wurtzite-type AlN doped with titanium on 8.33% of the cation sites and carbon on 8.33% of the anion sites, single-domain, fully relaxed Al44Ti4C4N44 supercell, one special quasi-random structure | r²SCAN (remark: the same calculation in r2SCAN+rVV10 missed its lab check) | piezoelectric modulus d33: 7.0 pm/V | piezoelectric modulus d31: -2.6 pm/V | piezoelectric modulus d15: -2.0 pm/V | effective piezoelectric coefficient d33,f of a clamped film along c: 5.17 pm/V
Mg-Mo co-doped wurtzite AlN with 6.25% Mg and 2.08% Mo on the cation sites, single-domain, fully relaxed Al44Mg3MoN48 supercell, one special quasi-random structure | LDA (remark: the same calculation in r2SCAN+rVV10 missed its lab check) | piezoelectric modulus d33: 7.9 pm/V | piezoelectric modulus d31: -3.1 pm/V | piezoelectric modulus d15: -3.1 pm/V | effective piezoelectric coefficient d33,f of a clamped film along c: 5.74 pm/V
wurtzite AlN with 25% Nd on the cation sublattice, single-domain, fully relaxed Al36Nd12N48 supercell, one special quasi-random structure | GGA-PBEsol (remark: the same calculation in r2SCAN+rVV10 missed its lab check) | piezoelectric modulus d33: 10.1 pm/V | piezoelectric modulus d31: -5.0 pm/V | piezoelectric modulus d15: -8.3 pm/V | effective piezoelectric coefficient d33,f of a clamped film along c: 6.05 pm/V
wurtzite ZnO with Hf on 2.08% of the cation sites and compensating vacancies on 2.08% of the cation sites, stress-free, one quasi-random Zn46HfO48 cell, single domain | LDA (remark: the same calculation in r2SCAN+rVV10 missed its lab check) | piezoelectric modulus d33: 14.6 pm/V | piezoelectric modulus d31: -6.6 pm/V | piezoelectric modulus d15: -13.6 pm/V | effective piezoelectric coefficient d33,f of a clamped film along c: 7.42 pm/V
wurtzite ZnO doped with Y (8.33% of cation sites), charge-compensated by cation vacancies (4.17% of cation sites), single-domain, fully relaxed Zn42Y4O48 supercell, one special quasi-random structure | HSE06 (remark: the same calculation in r2SCAN+rVV10 missed its lab check; uncertain, as one strain is very soft; functionals disagree widely) | piezoelectric modulus d33: 6.2 pm/V
polar orthorhombic (Pca21) HfO2 with Y on 12.5% of the cation sites, Si on 6.25% of the cation sites and compensating vacancies on 3.12% of the O sites, stress-free, one quasi-random Hf26Y4Si2O62 cell, single domain, axis 1 the long one and 3 along the polarization as counted from fluorite | LDA (remark: not checked against measurements; functionals disagree widely) | piezoelectric modulus d33: -2.7 pm/V | effective piezoelectric coefficient d33,f of a clamped film along c: -4.20 pm/V
Hf0.75Zr0.25O2:Sr (Pca2₁, 3.12% cation-site substitution, 1.56% of O sites vacant for charge balance), fully relaxed, one Hf23Zr8SrO63 special quasirandom structure (SQS), single-domain, x_1 along the long axis and x_3 along P, with P referenced to fluorite | r2SCAN+rVV10 (remark: not checked against measurements) | piezoelectric modulus d33: -2.4 pm/V | piezoelectric modulus d31: -2.0 pm/V | piezoelectric modulus d32: -2.8 pm/V | piezoelectric modulus d15: -2.6 pm/V | piezoelectric modulus d24: 6.3 pm/V | effective piezoelectric coefficient d33,f of a clamped film along c: -3.89 pm/V
HfO2 (polar orthorhombic, No. 29) doped with La on 6.25% of cation sites and F on 3.12% of anion sites, fully relaxed, one Hf30La2O62F2 special quasirandom structure (SQS), single-domain, x_1 along the long axis and x_3 along P, with P referenced to fluorite | LDA (remark: not checked against measurements) | piezoelectric modulus d33: -2.8 pm/V | piezoelectric modulus d31: -1.9 pm/V | piezoelectric modulus d32: -1.2 pm/V | piezoelectric modulus d15: -1.8 pm/V | piezoelectric modulus d24: 8.6 pm/V | effective piezoelectric coefficient d33,f of a clamped film along c: -3.89 pm/V
wurtzite Al0.75Sc0.25N with 8.33% La on the cation sublattice, single-domain, fully relaxed Al32Sc12La4N48 supercell, one special quasi-random structure | r2SCAN+rVV10 (remark: this method missed its lab check) | piezoelectric modulus d33: 15.8 pm/V | piezoelectric modulus d31: -6.1 pm/V | piezoelectric modulus d15: -5.3 pm/V | effective piezoelectric coefficient d33,f of a clamped film along c: 9.66 pm/V
wurtzite Al0.75Sc0.25N doped with Si (6.25% of cation sites), charge-compensated by cation vacancies (2.08% of cation sites), single-domain, fully relaxed Al32Sc12Si3N48 supercell, one special quasi-random structure | r²SCAN (remark: the same calculation in r2SCAN+rVV10 missed its lab check) | piezoelectric modulus d33: 13.1 pm/V | piezoelectric modulus d31: -4.5 pm/V | piezoelectric modulus d15: -2.6 pm/V | effective piezoelectric coefficient d33,f of a clamped film along c: 8.79 pm/V
Zn-Nb co-doped wurtzite GaN with 25% Zn and 12.5% Nb on the cation sites, single-domain, fully relaxed Ga30Zn12Nb6N48 supercell, one special quasi-random structure | HSE06 (remark: the same calculation in r2SCAN+rVV10 missed its lab check) | piezoelectric modulus d33: 4.5 pm/V | piezoelectric modulus d31: -1.9 pm/V | piezoelectric modulus d15: -2.3 pm/V | effective piezoelectric coefficient d33,f of a clamped film along c: 3.25 pm/V
polar orthorhombic (Pca21) ZrO2 with In on 12.5% of the cation sites and Nb on 12.5% of the cation sites, fully relaxed, one Zr24In4Nb4O64 special quasirandom structure (SQS), single-domain, x_1 along the long axis and x_3 along P, with P referenced to fluorite | LDA (remark: not checked against measurements) | piezoelectric modulus d33: -3.6 pm/V | piezoelectric modulus d31: -3.6 pm/V | piezoelectric modulus d32: -2.2 pm/V | piezoelectric modulus d15: -3.4 pm/V | piezoelectric modulus d24: 9.5 pm/V | effective piezoelectric coefficient d33,f of a clamped film along c: -5.50 pm/V
wurtzite-type AlN doped with beryllium on 4.17% of the cation sites and oxygen on 4.17% of the anion sites, single-domain, fully relaxed Al46Be2N46O2 supercell, one special quasi-random structure | GGA-PBEsol (remark: the same calculation in r2SCAN+rVV10 missed its lab check) | piezoelectric modulus d33: 6.1 pm/V | piezoelectric modulus d31: -2.4 pm/V | piezoelectric modulus d15: -2.7 pm/V | effective piezoelectric coefficient d33,f of a clamped film along c: 4.64 pm/V
polar Pca2₁ phase of ZrO2 with 9.38 cat.% Ge, fully relaxed, one Zr29Ge3O64 special quasirandom structure (SQS), single-domain, x_1 along the long axis and x_3 along P, with P referenced to fluorite | HSE06 (remark: not checked against measurements; the polar phase is strongly distorted; uncertain, as one strain is very soft) | piezoelectric modulus d33: -6.0 pm/V | piezoelectric modulus d31: -11.8 pm/V | piezoelectric modulus d32: -1.1 pm/V | piezoelectric modulus d15: -33.0 pm/V | piezoelectric modulus d24: 19.8 pm/V
Hf0.5Zr0.5O2:La (Pca2₁, 6.25% cation-site substitution, 1.56% of O sites vacant for charge balance), fully relaxed, one Hf15Zr15La2O63 special quasirandom structure (SQS), single-domain, x_1 along the long axis and x_3 along P, with P referenced to fluorite | LDA (remark: not checked against measurements) | piezoelectric modulus d33: -3.4 pm/V | piezoelectric modulus d31: -0.8 pm/V | piezoelectric modulus d32: -2.8 pm/V | piezoelectric modulus d15: -2.1 pm/V | piezoelectric modulus d24: 8.1 pm/V | effective piezoelectric coefficient d33,f of a clamped film along c: -4.71 pm/V
polar orthorhombic (Pca21) Hf0.5Zr0.5O2 with Dy on 12.5% of the cation sites and compensating vacancies on 3.12% of the O sites, stress-free, one quasi-random Hf14Zr14Dy4O62 cell, single domain, axis 1 the long one and 3 along the polarization as counted from fluorite | r²SCAN (remark: not checked against measurements; functionals disagree widely) | piezoelectric modulus d33: -0.6 pm/V | effective piezoelectric coefficient d33,f of a clamped film along c: -1.37 pm/V